The (001) surface of BaFeCoAs2 in I-4m2 was studied in r2SCAN meta-GGA, where its surface energy equals 0.65 J/m².
NiCu₂GeP₄ in P2₁ was studied in r2SCAN+rVV10, where its volume equals 15.7 Å³ per atom.